Calculated properties

formula; functional; volume per atom [Å^3/atom]
Ruddlesden-Popper CoSr2O4; r²SCAN; 13